trigonal ordered MoSe₁.₅Te₀.₅ in No. 164 / DFT-LDA (remark: doubtful: it includes the strain energy of another functional's geometry) / energy measured from that of the P3m1 ordering with an unlike-pair fraction of 6%: 1.785 meV/atom
hexagonal ordered WSe₁.₅Te₀.₅ in No. 187, P3m1 order with 15% unlike pairs / HSE06 hybrid DFT (remark: doubtful: it includes the strain energy of another functional's geometry) / energy measured from that of the P3m1 ordering with an unlike-pair fraction of 6%: 1.121 meV/atom